Calculated properties

Calculations on the (0 0 1) In2LaRh surface (Cmcm) (11.9 Å thick film) with PBEsol yield a surface formation energy of 1.24 J m-2. With PBEsol, we obtain for Ta_{Nb}^0 (site 1 of 2) in C3Nb2Ta3Ti (P3m1) (periodic cell with 36 atoms) a density of states within about 0.4 eV of the Fermi energy of 0.530 states/eV per atom. With optB88-vdW, we obtain for the (1 1 0) Pd4Te surface (P-42_1c) (15.2 Å thick film) (remark: doubtful: it includes the strain energy of another functional's geometry) a surface formation energy of 0.53 J m-2. Calculations on the (110) surface of NbNiAl2 (P4/mmm) (8.0 Å film) with HSE06 yield a density of states within about 0.2 eV of the Fermi energy of 0.416 states/eV per atom. With optPBE-vdW, we obtain for a neutral N vacancy (4-fold site) in Zr5N5O2 (C2/m) (36-atom cell) a density of states within about 0.4 eV of the Fermi energy of 0.172 states/eV per atom. Calculations on the (1 0 1) La3N6W2 surface (I4/mmm) (3.9 Å thick film) with rev-vdW-DF2 yield a density of states within about 0.2 eV of the Fermi energy of 0.438 states/eV per atom. Calculations on Va_{Sr}^0 in Sb3SrZn3 (R-3) (supercell size: 28 atoms, reference: pure elements) with r2SCAN yield a formation enthalpy of 3.89 eV. With PBEsol, we obtain for CoPt2Zr (P4/mmm) a density of states within about 0.4 eV of the Fermi energy of 0.608 states/eV per atom, a spin polarization near the Fermi level of -53.29 % and a maximum local spin moment of 0.850 μB. With MS0, we obtain for P_{Bi} (5-fold site) in AtBi (C2/m) (substituted fraction x = 1/12) (remark: doubtful: it includes the strain energy of another functional's geometry) an energy of substitution of 1.38 eV. Calculations on Va_{Ca}^0 in BCaPt3 (Pm) (periodic cell with 30 atoms) with PBEsol yield a density of states within about 0.4 eV of the Fermi energy of 0.380 states/eV per atom. With HSE06, we obtain for Cu4Si4Y3 (C2/m) a density of states within about 0.4 eV of the Fermi energy of 0.178 states/eV per atom. With vdW-DF-cx, we obtain for the (100) surface of Hf2Ti4In3 (C2/m) (20.7 Å film) (remark: doubtful: it includes the strain energy of another functional's geometry) a surface formation energy of 1.98 J m-2. With HSE06, we obtain for the (10-10) CuIn3La3Pt2 surface (P-62m) (6.7 Å thick film) a calculated band gap E_g of 0.00 eV. Calculations on Al substituting for Si (next to 10 Mo) in WMo9Ge4Si2 (P1) (1 in 4) with r2SCAN yield a density of states within about 0.4 eV of the Fermi energy of 0.576 states/eV per atom. With r2SCAN, we obtain for Ga_{Pt} in Co2IrPt (P4/nmm) (substituted fraction x = 1/8) a density of states within about 0.4 eV of the Fermi energy of 0.873 states/eV per atom, a spin polarization near the Fermi level of -41.28 %, a net spin magnetization integrated over the cell of 41.17 μB and a maximum local spin moment of 2.097 μB. With PBEsol, we obtain for FeO6YZn (P312) (remark: doubtful) a density of states within about 0.4 eV of the Fermi energy of 0.816 states/eV per atom, a spin polarization near the Fermi level of 11.23 % and an enthalpy of mixing ΔH_mix from the P-31m end members YZn2O6 and YFe2O6 of -62.98 meV/atom.